With r2SCAN meta-GGA, we obtain for P6_3mc GaN with a substitutional Se_N concentration of 9.2×10²⁰ cm⁻³ (2.08% of N sites) (periodic dopants in charge state q = 0, undoped lattice parameters from r2SCAN, w/o SOC) (remark: not checked against measurements) an energy shift of the top of the valence band on doping, with the cores of the host atoms lined up of -0.013 eV, a spectral weight retained by the valence band edge of 98 %, a percentage contribution of selenium to the valence band maximum (VBM) of 2.1 %, a CBM shift upon doping, with host-core alignment of -0.017 eV, an unfolded weight at the conduction band edge E_c of 97 % and a Se contribution to the conduction band minimum of 0.6 %.

With HISS, we obtain for a zirconium vacancy in m-zirconia (spin magnetic moments of 1 and 0 μB in charge states -3 and -4, respectively) (remark: one charge is never the lowest (negative U); such values missed their lab check) a vertical PL energy, conduction band electron captured by the defect at q = -3 of 1.98 eV and a vertical excitation energy from the defect level to the CBM, initial charge state -4 of 5.40 eV.

With r2SCAN+rVV10, we obtain for AlN (wurtzite), Mg content 8.33% and Hf content 8.33% of cation sites (0 GPa, Al40Mg4Hf4N48 quasirandom supercell, single configuration) (remark: this method missed its lab check) a high-frequency dielectric constant perpendicular to the c axis of 4.49 and an electronic contribution-only relative permittivity ε_∞,33, 3 ∥ c of 4.74.

Calculations on a Zn atom (bonded to 4 O; 3.57 Å from the defect) at an O vacancy (charge +2; the missing O was bonded to 2 In and 2 Zn; nearest metals In at 2.2 Å, Zn at 2.3 Å, Zn at 2.4 Å, In at 2.6 Å and Zn at 3.4 Å) in a-In-Zn-O (cation ratio In:Zn = 1:2) with r2SCAN meta-GGA (remark: such values missed their lab check; a learned potential made the glass; includes a lasting rearrangement of the glass) yield a nuclear quadrupole coupling constant C_Q of ⁶⁷Zn of -26.3 MHz and an asymmetry parameter of the nuclear quadrupole interaction of 0.42.

With r2SCAN meta-GGA, we obtain for H interstitial in amorphous In-Ga-Zn-O (In:Ga:Zn = 1:3:2) (charge state +1, OH group bound to Ga (1.91 Å) and Zn (2.07 Å) through O, H···O distance to the next O 2.04 Å) (remark: a learned potential made the glass; this method's wavenumbers just missed their lab check) an O-H stretching mode frequency (harmonic) of 3616 cm^-1, an O-H bond length of 0.971 Å and a Bader charge of H of 0.57 e.

Calculations on a copper-for-titanium substitution in anatase titanium dioxide (I41/amd) (charge +1, spin 2, about Cs symmetry, nucleus: O with 2 Ti at 1.91 to 1.93 Å and 1 Cu at 1.94 Å, 1.94 Å from the atom with the most spin) with HSE06 hybrid DFT (remark: a lower, rearranged state exists) yield a ¹⁷O principal hyperfine coupling constant (smallest in magnitude) of -10.8 MHz, a ¹⁷O principal hyperfine coupling constant (middle by magnitude) of -11.7 MHz, a ¹⁷O principal hyperfine coupling constant (largest in magnitude) of -26.7 MHz and a core correction A_1c to the ¹⁷O Fermi-contact hyperfine coupling of 4.47 MHz.

Calculations on an O atom (neighbours In at 2.07 Å (which has 5 O), In at 2.10 Å (5 O), In at 2.12 Å (4 O), In at 2.53 Å (6 O); 2.79 Å from the defect) at an O vacancy holding two H (charge 0; as two H on metals; the missing O was bonded to 4 In; nearest metals In at 2.2 Å, In at 2.2 Å, In at 2.2 Å, In at 2.3 Å and In at 3.7 Å) in amorphous In-Ga-Zn-O (In:Ga:Zn = 4:1:1) with HSE06 ΔSCF on r2SCAN geometries (remark: not checked against measurements; a learned potential made the glass; includes a lasting rearrangement of the glass) yield an O 1s chemical shift in binding energy, referenced to the average of all O sites in the defect-free film of -0.02 eV.

With transition-state theory on r2SCAN+rVV10, we obtain for the reaction [C4H9S]* + MoCl5 → Cl* + [C4H9S]MoCl4 at a full inhibitor layer of butanethiol (bound by BuSH + OH* → C4H9S* + H2O; 5.6 per nm²) on Cu2O(100) with 5.6 bridging OH/nm² (model of native copper oxide) (surface cell area 1.43 nm², p = 10 Pa) (remark: not checked against measurements; a higher saddle may lie on the way; a surface atom is drawn up, over an unknown barrier; from a constrained structure, not a true saddle; includes a rearrangement of the surface; other bonds change too; the adsorbed precursor is ionized, so this holds only at about one per cell; the top may be a constrained point on the way into the layer; with estimated vibrations) a log10 of net reaction events per site per second at 250 °C, disregarding competing reactions of -14.0, a log10 of net reaction events per site per second at 400 °C, disregarding competing reactions of -10.9 and a log10 of net reaction events per site per second at 550 °C, disregarding competing reactions of -8.8.

With rev-vdW-DF2, we obtain for Ni(Me-amd) adsorbed on Si-terminated NiSi2(111) (Me-amd: N,N'-dimethylacetamidinate) a shortest Ni-Si distance (adsorbate Ni, surface Si) of 2.22 Å, a shortest Ni(adsorbate)–Ni(surface) bond length of 2.58 Å, a shortest N-Si distance (adsorbate N, surface Si) of 1.83 Å, a longest C-N bond length in the adsorbate of 1.46 Å, a carbon–carbon bond length in the adsorbate of 1.50 Å and a d_Ni–N of the adsorbed species of 1.92 Å.

With ωB97M-V//ωB97X-D3(BJ), we obtain for the gas-phase dissociative ionization e⁻ + Cr(acac) → Cr⁺ + acac + 2 e⁻ (acac: acetylacetonato) (remark: not checked against measurements) a thermochemical onset at 0 K of 10.25 eV.

Calculations on the gas-phase reaction MgEt2 + NH3 → MgEt(NH2) + C2H6 with ωB97M(2)//PBE0-D3(BJ) (remark: not checked against measurements) yield a ΔH_rxn at 298 K of -91.7 kJ mol⁻¹.

With HSE06-D3(BJ)//r2SCAN+rVV10, we obtain for the reaction O-In(NMe2)2* + H2O → O-In(NMe2)(OH)* + HNMe2 (co-reactant's ligand exchange; following O-H* + In(NMe2)3 → O-In(NMe2)2* + HNMe2; the grafted In is bonded to one O and one OH of the surface) on amorphous InGaZnO4 with 6.9 OH per nm² (1.16 nm² cell) (remark: r2SCAN+rVV10 missed its lab check on barriers; a barrierless path may exist; one patch of a glass that a learned potential made) a surface reaction barrier from the adsorbed reactant, E_act of 0.35 eV, a TS energy vs. separated reactants of -0.31 eV, an E_b,rev referenced to the adsorbed products of 1.05 eV and a max(E_j − E_i) over all states i and later states j of the reaction path, including the desorbed state of 1.37 eV.

With RPBE, we obtain for diffusion of the Si vacancy along the metastable form of the coincidence interface of Si-terminated NiSi2(111) with N-terminated TiN(111) (matched at 7:12 surface cells, rotated by 10.9°, TiN strained by -2.8% and -2.8%) (remark: the same calculation in r2SCAN missed its lab check; an idealized interface; the clean interface may be only metastable) a defect formation energy at the boundary minus that of the same defect in bulk NiSi2 of -0.24 eV.

With HSE06 on r2SCAN+rVV10 geometries, we obtain for polar o-ZrO2 co-doped with cation-site Al (12.5%) and anion-site F (6.25%) (fully relaxed, one Zr28Al4O60F4 SQS, lowest unconstrained polarization switching pathway found for 32 f.u.) (remark: the polar phase is strongly distorted; a more distorted form of the stress-free polar phase is lower) a calculated bandgap energy (at the transition state) of 5.60 eV.

With r2SCAN meta-GGA, we obtain for a freestanding (001) thin film (t = 1.25 nm) of orthorhombic titanium monosilicide (Pnma) (20-atomic-layer slab, Si/Ti termination on both sides, each cut 1.13 Å above the adjacent Si/Ti layer) a relaxed interlayer distance between layers 1 and 2 from the top (negative because their order is reversed) of -0.098 Å, a separation of atomic planes 2 and 3 from the top after relaxation of 0.932 Å and a separation of atomic planes 3 and 4 from the top after relaxation of 0.264 Å.

With DD-PBE0 on HSE06 geometries, we obtain for a complex of a gallium vacancy and an iron-for-gallium substitution in gallium nitride (charge -2, spin 3, about C1 symmetry, nucleus: Fe with 4 N at 1.84 to 2.00 Å, part of the defect and with the most spin) (remark: transition-metal guests' couplings missed their lab check; the orbital term is left out, and may be large) an A_iso(⁵⁷Fe) of -10.7 MHz and a ⁵⁷Fe dipolar hyperfine parameter A_dip (A∥ = A_iso + 2A_dip) of -0.40 MHz.

Calculations on a single adsorbed Ru atom on Ru(0001) surface-alloyed with Co to 25% of the top layer with DFT (PBEsol) (remark: the same calculation in r2SCAN+rVV10 missed its lab check on metal adatoms; the added element's arrangement is assumed) yield an adsorption energy relative to the free atom (negative = bound) of -6.352 eV.

With detailed balance with unit sticking on rev-vdW-DF2, we obtain for AlHCl2 adsorbed on the Al/Ni-terminated NiAl(110) surface (remark: this method missed its lab check on binding energies) a log10 of the desorption rate constant in s⁻¹ at 200 °C of -3.0, a log10 of the desorption rate constant in s⁻¹ at 300 °C of 0.4 and a log10 of the desorption rate constant in s⁻¹ at 400 °C of 2.8.

With transition-state theory on rev-vdW-DF2//r2SCAN+rVV10, we obtain for tetrakis(dimethylamido)hafnium adsorbed on a full inhibitor layer of HCOOH (bound by HCOOH + NH2* → CHO2* + NH3; 4.3 per nm²) on amorphous Si3N4 surface with 4.3 NH2 nm⁻² and 4.3 NH nm⁻² (simulation cell cross-section 1.16 nm²) (remark: not checked against measurements; one patch of a glass that a learned potential made; the slab has a lower form; with estimated vibrations) a log10 of the rate constant for non-dissociative desorption in s⁻¹ at 150 °C of 11.6.

Calculations on a complex of interstitial gallium and an aluminum-for-gallium substitution in monoclinic gallium oxide (charge +1, on the Ga site with 4 O at 1.84 to 1.87 Å, atom: O with 1 Al at 1.72 Å and 2 Ga at 1.85 to 1.92 Å, 1.7 Å from the defect) with HSE06 ΔSCF on r2SCAN geometries (remark: such values missed their lab check) yield an O 1s BE shift referenced to the same crystallographic site in the pristine host of 0.41 eV and an O 1s core-level shift with respect to the site-averaged pristine bulk value of 0.54 eV.

Calculations on an Al atom (bonded to 2 C and Cl, and to O of the surface) of intact adsorbed AlMe2Cl on α-cristobalite-type SiO2(101) with 4.9 CH3/nm² attached to surface silicon atoms (θ = 0.61 nm⁻²) with r2SCAN ΔSCF on r2SCAN+rVV10 geometries (remark: its lab check passed, but had no case like this; its calibration, in a metal, may not carry over) yield an Al 2p3/2 core-level binding energy (CLBE, from the surface's pre-adsorption vacuum level, aligned to one measured peak) of 78.44 eV.

With PBEsol ΔSCF on r2SCAN+rVV10 geometries, we obtain for an F atom (bonded to Al of the surface; accepting an H bond from O) of reacted HF (split into F (on Al) and H (on O)) on bare, unpassivated amorphous Al2O3 (θ = 0.90 nm⁻²) (remark: its lab check passed, but had no case like this; one small patch, and a learned potential made the glass; other products may be lower) a F 1s core-level binding energy (CLBE, from the surface's pre-adsorption vacuum level, aligned to one measured peak) of 691.28 eV.

Calculations on an O atom (bonded to 3 In and 1 Ga; to 2 In and 1 Ga without the defect; 3.35 Å from the defect) at an O vacancy (charge 0; the missing O was bonded to 1 In, 1 Ga and 2 Zn; nearest metals Zn at 1.7 Å, In at 1.7 Å, Ga at 2.0 Å, Zn at 2.4 Å and Zn at 3.5 Å) in amorphous In-Ga-Zn-O (In:Ga:Zn = 2:1:3) with r2SCAN meta-GGA (remark: not checked against measurements; a learned potential made the glass; it may ionize in a larger cell; includes a lasting rearrangement of the glass; with the core hole its sign may differ) yield an O 1s binding energy shift in the initial-state approximation, relative to the O mean in the pristine film of -0.55 eV and a defect-induced initial-state shift in the O 1s binding energy of the same atom of -0.09 eV.

With ωB97M-V without VV10//ωB97X-D3(BJ), we obtain for gaseous Ru(CO)4(thf) (name: tetracarbonyl(tetrahydrofuran)ruthenium) a permanent electric dipole moment of 5.88 D.

With r2SCAN+rVV10, we obtain for HCl adsorbed on H-terminated 4H-SiC(000-1), with one H on each top C atom (intact molecule, surface coverage 1.02 nm^-2) a shortest adsorbate-surface H···H contact (non-bonded) of 2.13 Å and a maximum change in Cl–H bond length upon adsorption of 0.008 Å.

Calculations on a niobium-for-hafnium substitution in monoclinic hafnium oxide (spin magnetic moments of 1 and 2 μB in charge states 0 and -1, respectively) with HISS (remark: the host also self-traps holes; such values missed their lab check) yield a vertical optical emission energy, defect to valence band, charge -1 before capture of 4.03 eV and a vertical photoionisation energy for hole release from charge state 0 of 6.05 eV.

Calculations on the reaction Si-CH3 + NH3 → Si-NH2 + CH4 of one molecule with one Si-CH3 bond in methyl-terminated OSG (SiCOH) with Me/Si ≈ 0.33 (Si30C10O55H30 cell) (attack at the Si of one SiO3C1 unit, 1.83 Å bond picked for low final-state energy, leaving C attached to 3 H and 1 Si at 109°, 112° and 113° to this bond) with r2SCAN on r2SCAN+rVV10 geometries (remark: barely checked against measurements; the glass is a bond-switching model; probably about 0.2 eV too low, to judge by coupled cluster on molecules) yield a saddle-point energy (isolated molecule + pristine glass taken as zero) of 2.23 eV and an E_a (from the molecule's lowest state next to the bond) of 2.03 eV.

With DFT-LDA, we obtain for Ba-substituted perovskite SrTiO3 (4 Ba on Sr sites per 8 formula units) (one quasi-random cell, (001) film at +3% biaxial strain, space group Ama2, pseudocubic axes a ≤ b) (remark: the same calculation in PBEsol on the r2SCAN+rVV10 structure missed its lab check; for one orientation of the dopants) an optical dielectric constant along the a axis of 5.56, an electronic dielectric constant ε_∞ along b of 5.56 and an electronic (ion-clamped) permittivity along c of 6.13.

With r2SCAN+rVV10, we obtain for tricarbonyl(2,3-dimethylbutadiene)ruthenium adsorbed on a full inhibitor layer of trimethoxy(propyl)silane (bound by Si(nPr)(OMe)3 → SiC5H13O2* + CH3O*; 1.7 per nm²) on pristine (100) surface of TiN (simulation cell cross-section 1.78 nm²) (remark: not checked against measurements; its electronic state is in doubt) a molecular E_ads, negative for exothermic adsorption of -0.58 eV.

With PBEsol on r2SCAN geometries, we obtain for Ir on Ta's site in amorphous Ni50Ta50 (mean over sites) (remark: the same calculation in r2SCAN missed its lab check; a learned potential made the glass; only 2 sites gave a value; sites were chosen for an easy hop of the host's atom) an E_a(vacancy hop) − E_a(Ta self-hop), from barrier difference minus vacancy binding of 1.18 eV.

Calculations on an F atom (bonded to Si; one of 2 alike) of intact adsorbed SiF2 on bare, unpassivated (110) RuAl (θ = 1.00 nm⁻²) with RPBE ΔSCF on r2SCAN+rVV10 geometries (remark: its lab check passed, but had no case like this) yield a F 1s BE (vs. E_F, one-point calibration to experiment) of 684.89 eV.

With a collision-limit estimate on ωB97M-V//PBE0-D3(BJ) with Lindemann falloff, we obtain for the gas-phase reaction Al(EtCp)(CH3)2 → Al(CH3)2 + EtCp (remark: not checked against measurements) a log k upper limit (base 10, k in s⁻¹) at 300 °C and 100 Pa N2 of -11.3.